Simulation summary

## ordered Na<sub>0.8</sub>Li<sub>0.2</sub>I (space group R-3m), -2% (11-20) biaxial strain
HSE06 results
calculated direct band gap: 4.674 eV
total energy per atom referenced to zero strain: 2.290 meV atom⁻¹
average in-plane stress (tensile positive): -0.638 GPa

## Ga5N4Sb (space group R3m)
SOGGA11 results
near-Fermi-level density of states (DOS, window half-width ≈ 0.2 eV): 0.108 states/eV per atom